DFT results

With GGA-PBEsol, we obtain for a single silver atom on the (110) face of rhodium (remark: the same calculation in r2SCAN+rVV10 missed its lab check on barriers) a lowest hopping diffusion barrier of 0.481 eV, an adatom migration barrier for hopping in the second most favorable direction of 1.065 eV and an energy barrier for the exchange mechanism with a surface atom of 1.129 eV.